Calculations on a surface Rh atom (bonded to 9 Rh, and to Co of the adsorbate; level with the adsorbate-free surface's top heavy atom) beside the adsorbed product of the step CoCp(CO)2 → Co(C5H5)(CO)* + CO* on bare Rh(111) (coverage 1.01 per nm²) with PBEsol ΔSCF on r2SCAN+rVV10 geometries (remark: its lab check passed, but had no case like this; the product may have lower forms) yield a core-level Rh 3d5/2 binding energy (from the Fermi level, calibrated to one measured line) of 307.04 eV and a core-level Rh 3d5/2 binding-energy shift (relative to the substrate's own line) of -0.18 eV.